Simulation summary

Calculations on rhombohedral ruthenium cobalt silicide (RuCoSi4) (R-3m) with LAK (remark: doubtful: the average over energy may be far from the value at the Fermi level itself, and can even change the other way) yield a density of electronic states g(E) within roughly 0.2 eV on either side of the Fermi level of 0.273 states/eV per atom.

Calculations on trigonal C3Ge2Si4Ta (P3m1) (at 2 GPa) with PBEsol yield a density of electronic states g(E) within roughly 0.2 eV on either side of the Fermi level of 0.303 states/eV per atom.

With LDA (VWN), we obtain for alpha-Sn (remark: doubtful) a density of electronic states g(E) within roughly 0.2 eV on either side of the Fermi level of 0.080 states/eV per atom.

With rSCAN, we obtain for InBNP (P-6m2) a density of electronic states g(E) within roughly 0.2 eV on either side of the Fermi level of 0.824 states/eV per atom.